Calculations on a Zn atom (bonded to 4 O; 3.84 Å from the defect) at an O vacancy (charge 0; the missing O was bonded to 2 In, 1 Ga and 1 Zn; nearest metals Ga at 1.6 Å, In at 1.9 Å, Zn at 2.0 Å, In at 2.3 Å and In at 3.6 Å) in melt-quenched amorphous InGaZnO4 (quench rate 270 K/ps) with HSE06 on r2SCAN geometries (remark: such values missed their lab check; a learned potential made the glass) yield a quadrupole coupling C_Q of ⁶⁷Zn of 24.7 MHz.